Calculated properties

formula; space group; method; remark; heaviest principal electron mass [m0]
Ca2SBr2; #166; r2SCAN+rVV10; or more; 50
BaSrTiO4; I4mm; a calculation of effective masses (r2SCAN on HSE06's structure, without spin-orbit coupling); or more; 50